Simulation summary

Q: What does r2SCAN molecular dynamics give for one impact of a neutral 25 eV Ar atom on fluorinated monoclinic HfO2(-111), with 18.3 F per nm², after adding 6.1 HF per nm² (at normal incidence, lateral offsets 1.12 Å from H (2.2 Å down from the top) and 0.58 Å from O (2.9 Å down from the top), surface at 0 K, at F_max on the projectile) (remark: one trajectory, not a mean)?
A: The force on the projectile is 20.7 eV/Å, the distance from the projectile to the nearest O atom is 1.72 Å and the depth of the projectile (below the host's highest atom, negative above it) is 1.52 Å.